Crystal, System, Method, Remark, "ΔE_B(O 1s, initial state) with respect to the pristine-film O average [eV]", Initial-state chemical shift of the O 1s XPS binding energy from the same atom's defect-free value [eV]
amorphous gallium zinc oxide with an atomic Ga:Zn ratio of 1:5, "O atom (bonded to 1 Ga and 3 Zn; 3.58 Å from the defect) at interstitial H (charge -1; as a hydroxyl; nearest metals Zn at 2.3 Å, Zn at 2.4 Å, Zn at 2.5 Å, Ga at 2.5 Å and Zn at 2.7 Å)", r2SCAN, "not checked against measurements; a learned potential made the glass; metals trap two of the electrons, and in HSE06 such forms are almost never as stable as charge +1; includes a lasting rearrangement of the glass; without the cell's charged background, about 0.2 eV higher per unit of positive charge; with the core hole its sign may differ", 0.13, -0.17
non-crystalline Ga2O3, "O atom (bonded to 3 Ga; 3.32 Å from the defect) at an O vacancy (charge +2; the missing O was bonded to 3 Ga; nearest metals Ga at 1.7 Å, Ga at 2.0 Å, Ga at 2.8 Å, Ga at 3.3 Å and Ga at 3.3 Å)", r2SCAN, "not checked against measurements; a learned potential made the glass; includes a lasting rearrangement of the glass; without the cell's charged background, about 0.2 eV higher per unit of positive charge; with the core hole its sign may differ", 0.42, -0.08
amorphous In-Ga oxide (In:Ga = 2:1), "O atom (bonded to 3 In; 3.66 Å from the defect) at interstitial H (charge +1; as a hydroxyl; nearest metals In at 2.6 Å, In at 2.8 Å, In at 2.8 Å, Ga at 3.3 Å and In at 3.6 Å)", r2SCAN, "not checked against measurements; a learned potential made the glass; without the cell's charged background, about 0.2 eV higher per unit of positive charge; with the core hole its sign may differ", 0.39, 0.18
amorphous indium zinc oxide with an atomic In:Zn ratio of 1:3, "O atom (bonded to 1 In and 3 Zn; 3.78 Å from the defect) at an O vacancy holding two H (charge +2; as one H on metal and a hydroxyl; the missing O was bonded to 3 In and 1 Zn; nearest metals Zn at 1.7 Å, In at 2.0 Å, In at 2.6 Å, In at 3.0 Å and In at 3.6 Å)", r2SCAN, "not checked against measurements; a learned potential made the glass; without the cell's charged background, about 0.2 eV higher per unit of positive charge; with the core hole its sign may differ", 0.46, 0.17
amorphous indium zinc oxide with an atomic In:Zn ratio of 1:2, "O atom (bonded to 4 Zn; 2.82 Å from the defect) (the lower in shift of 2 such) at interstitial H (charge -1; as H on metal; nearest metals Zn at 1.8 Å, In at 2.0 Å, Zn at 2.8 Å, Zn at 3.0 Å and In at 3.0 Å)", r2SCAN, "not checked against measurements; a learned potential made the glass; usually not the lowest form at this charge; without the cell's charged background, about 0.2 eV higher per unit of positive charge; with the core hole its sign may differ", -0.11, -0.23
amorphous gallium zinc oxide with an atomic Ga:Zn ratio of 1:1, "O atom (bonded to 1 Ga and 3 Zn; 3.27 Å from the defect) at an O vacancy (charge 0; the missing O was bonded to 2 Ga and 1 Zn; nearest metals Ga at 1.4 Å, Zn at 1.8 Å, Ga at 2.0 Å, Zn at 3.1 Å and Zn at 3.2 Å)", r2SCAN, not checked against measurements; a learned potential made the glass; with the core hole its sign may differ, 0.30, 0.15
amorphous In-Ga-Zn-O (In:Ga:Zn = 1:2:1), "O atom (bonded to 1 In and 2 Ga; to 2 In and 2 Ga without the defect; 2.82 Å from the defect) at an O vacancy (charge 0; the missing O was bonded to 2 Ga and 2 Zn; nearest metals Ga at 1.3 Å, Zn at 1.8 Å, Zn at 2.0 Å, Ga at 2.4 Å and Ga at 3.2 Å)", r2SCAN, not checked against measurements; a learned potential made the glass; includes a lasting rearrangement of the glass; with the core hole its sign may differ, 0.25, 0.17
amorphous indium gallium oxide with an atomic In:Ga ratio of 3:1, "O atom (bonded to 2 In and 1 Ga; 2.67 Å from the defect) at interstitial H (charge -1; as H on metal; nearest metals In at 1.8 Å, Ga at 2.1 Å, In at 2.7 Å, In at 2.9 Å and In at 3.3 Å)", r2SCAN, "not checked against measurements; a learned potential made the glass; usually not the lowest form at this charge; without the cell's charged background, about 0.2 eV higher per unit of positive charge; with the core hole its sign may differ", 0.16, -0.24